DFT results

crystal, space group, case, functional, remark, result
Al3Ni, #47, biaxially strained by -1.6% in the (010) plane, DFT (LDA), -, N(E) within ~0.2 eV of E_F 0.407 states/eV per atom; average electron speed at the Fermi level 7.298 10⁵ m/s
MnNi6Ta, #123, -, DFT-PBEsol, -, lattice parameter along the a axis 5.060 angstrom; lattice parameter c 3.560 angstrom; volumetric mass density 10.71 g/cm³; average nearest-neighbor distance ⟨d_NN⟩ 2.510 angstrom
AlGa7N8, #8, at 2 GPa, DFT-r2SCAN, -, lattice parameter along the a axis 21.33 angstrom; cell length b 3.168 angstrom; lattice parameter c 5.486 angstrom; volumetric mass density 5.815 g/cm³; average nearest-neighbor distance ⟨d_NN⟩ 1.926 angstrom; minimum first-shell distance around Al 1.890 angstrom
BaBrLuTe2, #123, -, DFT-r2SCAN, -, Debye temperature derived from elastic moduli 192.2 K
CaMgRb2Sb2, #46, -, DFT-PBEsol, doubtful, harmonic mean of the directional hole effective masses 1.521 mₑ
Ti5Mg3, Cmmm, -, PET-MAD-S 1.6 (machine-learned potential), -, volume per atom 18.5 Å^3/atom
Ca2Lu2O5, #123, -, MACE-MPA-0 (machine-learned potential), doubtful: the cell is unstable against strain in DFT, second-order elastic constant C11 129.3 GPa; second-order elastic constant C12 176.0 GPa; second-order elastic constant C13 56.26 GPa; second-order elastic constant C33 127.6 GPa; second-order elastic constant C44 3.92 GPa
CoIr2Zr, #123, -, DFT-PBEsol, -, volume per atom 14.3 Å^3/atom